DFT results

PBE0-D3(BJ)//ωB97X-D3(BJ) gives the reactant complex of the gas-phase silylation RhCl(PF3)2 + Si2H6 → Rh(SiH3)(PF3)2 + SiH3Cl (singlet) (remark: not checked against measurements) an enthalpy relative to the separated reactants at 298 K of -131.3 kJ mol⁻¹.
PBE0-D3(BJ)//ωB97X-D3(BJ) predicts that the reactant complex of the gas-phase ligand exchange NbH3Cp2 + Al(CH3)3 → NbH2(CH3)Cp2 + AlH(CH3)2 (multiplicity = 1) (remark: not checked against measurements) has an enthalpy relative to the separated reactants at 298 K of -72.1 kJ mol⁻¹.
PW6B95-D3(BJ)//ωB97X-D3(BJ) predicts that a gas-phase WOCl4 + BH3 → WH(BH2O)Cl4 addition intermediate (singlet, with both the reactant and the product bonds) (remark: not checked against measurements) has an enthalpy relative to the separated reactants at 298 K of -60.2 kJ mol⁻¹.
ωB97M-V//ωB97X-D3(BJ) predicts that the entrance-channel complex of the gas-phase MoCl4 + Zn(C2H5)2 → Mo(C2H5)Cl3 + Zn(C2H5)Cl exchange reaction (triplet multiplicity) (remark: not checked against measurements) has an enthalpy relative to the separated reactants at 298 K of -34.9 kJ mol⁻¹.
PW6B95-D3(BJ)//ωB97X-D3(BJ) gives the product complex of the gas-phase reaction RuCp2 + SiF(OSiH3)3 → RuCpF + Si(OSiH3)3(cyclo[CHCHCHCHCH]) (singlet; second reactant: a molecular model of a fluoride; surface modeled: silica) (remark: not checked against measurements) an enthalpy relative to the separated reactants at 298 K of 206.1 kJ mol⁻¹.
ωB97M-V//ωB97X-D3(BJ) gives the reactant complex of the gas-phase protolysis Cu(Me-amd) + HI → CuI + HMe-amd (singlet; HMe-amd: N,N'-dimethylacetamidine, Me-amd: N,N'-dimethylacetamidinate) (remark: not checked against measurements) an enthalpy relative to the separated reactants at 298 K of -83.5 kJ mol⁻¹.
PBE0-D3(BJ)//ωB97X-D3(BJ) predicts that the product complex of the gas-phase reaction Ru(C6H6)(chd) + Si(O)(OSiH3)3 → Ru(cyclo[CH2CHCHCHCHCH])(C6H6) + Si(OH)(OSiH3)3 (doublet; second reactant: a molecular model of a non-bridging oxygen, which is an Si-O radical; surface modeled: silica; chd: 1,3-cyclohexadiene) (remark: not checked against measurements) has an enthalpy relative to the separated reactants at 298 K of -193.0 kJ mol⁻¹.
PBE0-D3(BJ)//ωB97X-D3(BJ) gives the entrance-channel complex of the gas-phase MoCl5 + SiH(CH3)3 → MoHCl4 + SiCl(CH3)3 exchange reaction (multiplicity: doublet) (remark: not checked against measurements) an enthalpy relative to the separated reactants at 298 K of -46.6 kJ mol⁻¹.
ωB97M-V//ωB97X-D3(BJ) predicts that the product complex of the gas-phase ligand exchange Ru(CH3)Cp(CO)2 + BH3 → RuHCp(CO)2 + BH2CH3 (singlet) (remark: not checked against measurements) has an enthalpy relative to the separated reactants at 298 K of -110.5 kJ mol⁻¹.
ωB97M-V//ωB97X-D3(BJ) gives the encounter complex of TaF5 and HN(CH3)2 in the gas-phase protolysis yielding Ta(N(CH3)2)F4 and HF (multiplicity = 1) (remark: not checked against measurements) an enthalpy relative to the separated reactants at 298 K of -150.6 kJ mol⁻¹.
PW6B95-D3(BJ)//ωB97X-D3(BJ) predicts that the post-reaction complex of the ligand exchange MoO2I2 + Zn(C2H5)2 → MoO2(C2H5)I + Zn(C2H5)I in the gas phase (multiplicity = 1) (remark: not checked against measurements) has an enthalpy relative to the separated reactants at 298 K of -103.7 kJ mol⁻¹.
ωB97M-V//ωB97X-D3(BJ) gives the reactant complex of the gas-phase ligand exchange ScCl3 + AlH(CH3)2 → ScHCl2 + Al(CH3)2Cl (singlet) (remark: not checked against measurements) an enthalpy relative to the separated reactants at 298 K of -137.7 kJ mol⁻¹.
r2SCAN-D4//ωB97X-D3(BJ) gives the reactant complex (RC) for HfCl4 + Si(O)(OSiH3)2 → Hf(OSiCl(OSiH3)2)Cl3 (gas phase) (singlet; second reactant: a molecular model of a silanone, which is an Si=O; surface modeled: silica) (remark: not checked against measurements) an enthalpy relative to the separated reactants at 298 K of -89.6 kJ mol⁻¹.
PBE0-D3(BJ)//ωB97X-D3(BJ) predicts that the reactant complex of the gas-phase abstraction Rh(EtCp)(chd) + H → Rh(cyclo[C(CHCH3)CHCHCHCH])(chd) + H2 (doublet; chd: 1,3-cyclohexadiene) (remark: not checked against measurements) has an enthalpy relative to the separated reactants at 298 K of -108.6 kJ mol⁻¹.
ωB97M-V//ωB97X-D3(BJ) gives the post-reaction complex of the ligand exchange MoOF4 + SiH(CH3)3 → MoH(O)F3 + SiF(CH3)3 in the gas phase (multiplicity = 1) (remark: not checked against measurements) an enthalpy relative to the separated reactants at 298 K of -87.7 kJ mol⁻¹.
r2SCAN-D4//ωB97X-D3(BJ) gives the post-reaction complex of the ligand exchange MoO2Br2 + AlI3 → MoO2BrI + AlBrI2 in the gas phase (multiplicity = 1) (remark: not checked against measurements) an enthalpy relative to the separated reactants at 298 K of -90.9 kJ mol⁻¹.
r2SCAN-D4//ωB97X-D3(BJ) predicts that the entrance-channel complex of the gas-phase RhF6 + Si2H6 → RhHF5 + SiH3SiH2F exchange reaction (quartet electronic state) (remark: not checked against measurements) has an enthalpy relative to the separated reactants at 298 K of -157.5 kJ mol⁻¹.
PBE0-D3(BJ)//ωB97X-D3(BJ) predicts that the entrance-channel complex of the gas-phase MoOCl3 + Al(CH3)3 → MoO(CH3)Cl2 + Al(CH3)2Cl exchange reaction (multiplicity: doublet) (remark: not checked against measurements) has an enthalpy relative to the separated reactants at 298 K of -101.5 kJ mol⁻¹.
ωB97M-V//ωB97X-D3(BJ) gives the reactant complex of the gas-phase protolysis Ir(acac)(CO)2 + HCOOH → Ir(HCOO)(CO)2 + Hacac (singlet; Hacac: acetylacetone (enol), acac: acetylacetonate) (remark: not checked against measurements) an enthalpy relative to the separated reactants at 298 K of -29.5 kJ mol⁻¹.
ωB97M-V//ωB97X-D3(BJ) gives an intermediate of the gas-phase protolysis Ru(EtCp)(dmpd) + HI → Ru(EtCp)I + Hdmpd (singlet, whose only reacting bonds are the old Ru-C and the new H-C; Hdmpd: 2,4-dimethyl-1,3-pentadiene, dmpd: 2,4-dimethylpentadienyl) (remark: not checked against measurements) an enthalpy relative to the separated reactants at 298 K of -8.3 kJ mol⁻¹.
PW6B95-D3(BJ)//ωB97X-D3(BJ) predicts that the product complex of the gas-phase protolysis Cu(Me-amd) + HCl → CuCl + HMe-amd (singlet; HMe-amd: N,N'-dimethylacetamidine, Me-amd: N,N'-dimethylacetamidinate) (remark: not checked against measurements) has an enthalpy relative to the separated reactants at 298 K of -267.9 kJ mol⁻¹.
ωB97M-V//ωB97X-D3(BJ) gives an intermediate minimum on the potential energy surface for the gas-phase ligand exchange MoO2Br2 + BCl3 → MoO2BrCl + BBrCl2 (singlet, with both the reactant and the product bonds) (remark: not checked against measurements) an enthalpy relative to the separated reactants at 298 K of 40.8 kJ mol⁻¹.
PBE0-D3(BJ)//ωB97X-D3(BJ) gives the entrance-channel complex of the gas-phase ZrCl4 + CH3 → ZrCl3 + CH3Cl abstraction (multiplicity: doublet) (remark: not checked against measurements) an enthalpy relative to the separated reactants at 298 K of -17.9 kJ mol⁻¹.
r2SCAN-D4//ωB97X-D3(BJ) predicts that the reactant complex of the gas-phase reaction MoOF4 + Si(OH)3(Si(OH)3) → MoO(Si(OH)3)F3 + SiF(OH)3 (singlet; second reactant: a molecular model of an oxygen vacancy, which is an Si-Si bond; surface modeled: silica) (remark: not checked against measurements) has an enthalpy relative to the separated reactants at 298 K of -82.1 kJ mol⁻¹.
PW6B95-D3(BJ)//ωB97X-D3(BJ) predicts that the pre-reaction complex of the gas-phase reaction Si(OCH3)3(CH2CH2CH3) + Si(O)(OSiH3)3 → Si(OCH2)(OCH3)2(CH2CH2CH3) + Si(OH)(OSiH3)3 (doublet; second reactant: a molecular model of a non-bridging oxygen, which is an Si-O radical; surface modeled: silica) (remark: not checked against measurements) has an enthalpy relative to the separated reactants at 298 K of -53.3 kJ mol⁻¹.
ωB97M-V//ωB97X-D3(BJ) predicts that the reactant complex of the gas-phase oxidative addition Ir(EtCp) + SiH2Cl2 → IrH(SiHCl2)(EtCp) (triplet) (remark: not checked against measurements; strong spin-orbit coupling is left out) has an enthalpy relative to the separated reactants at 298 K of -106.0 kJ mol⁻¹.
r2SCAN-D4//ωB97X-D3(BJ) predicts that the product complex of the gas-phase ligand exchange TaF5 + Al(N(CH3)2)3 → Ta(N(CH3)2)F4 + Al(N(CH3)2)2F (multiplicity = 1) (remark: not checked against measurements) has an enthalpy relative to the separated reactants at 298 K of -239.7 kJ mol⁻¹.
PW6B95-D3(BJ)//ωB97X-D3(BJ) gives the product complex of the gas-phase ligand exchange InF3 + Al(C2H5)3 → In(C2H5)F2 + Al(C2H5)2F (singlet) (remark: not checked against measurements) an enthalpy relative to the separated reactants at 298 K of -370.1 kJ mol⁻¹.
ωB97M-V//ωB97X-D3(BJ) predicts that the encounter complex of IrF6 and HN(CH3)2 in the gas-phase protolysis yielding Ir(N(CH3)2)F5 and HF (quartet electronic state) (remark: not checked against measurements; strong spin-orbit coupling is left out) has an enthalpy relative to the separated reactants at 298 K of -163.4 kJ mol⁻¹.
PW6B95-D3(BJ)//ωB97X-D3(BJ) predicts that the reactant complex of the gas-phase reaction HfI4 + cyclo[NHSiH2NHSiH2] → Hf(cyclo[NSiH2NHSiH2])I3 + HI (singlet; second reactant: a molecular model of a silazane ring of two Si; surface modeled: silicon nitride) (remark: not checked against measurements; a structure keeps a stray imaginary mode) has an enthalpy relative to the separated reactants at 298 K of -92.2 kJ mol⁻¹.
PBE0-D3(BJ)//ωB97X-D3(BJ) gives the reactant complex of the gas-phase reaction Hf(N(CH3)2)3Cp + Si(OH)(NH2)3 → Hf(OSi(NH2)3)(N(CH3)2)2Cp + HN(CH3)2 (singlet; second reactant: a molecular model of a silanol on nitride; surface modeled: silicon nitride) (remark: not checked against measurements) an enthalpy relative to the separated reactants at 298 K of -40.8 kJ mol⁻¹.
PBE0-D3(BJ)//ωB97X-D3(BJ) predicts that the entrance-channel complex of the gas-phase WF6 + SiCl3 → WF5 + SiCl3F abstraction (multiplicity: doublet) (remark: not checked against measurements; strong spin-orbit coupling is left out) has an enthalpy relative to the separated reactants at 298 K of -6.0 kJ mol⁻¹.